DFT results

| Compound | Case | Functional | Remark | Surface stress σs parallel to the 6.76 Å side of the cell (+ tensile, − compressive) [N/m] | Surface stress component perpendicular to the 6.76 Å axis (positive in tension) [N/m] | Absolute shear surface stress along the 6.76 Å lattice vector [N/m] |
|---|---|---|---|---|---|---|
| a free-standing (-111) film of 5 cation layers cut from monoclinic (P21/c) ZrO2 | with 1 × (O replaced by 2 Cl) on each face per 44 Å² cell | r²SCAN+rVV10 | not checked against measurements | 0.80 | 1.52 | 0.04 |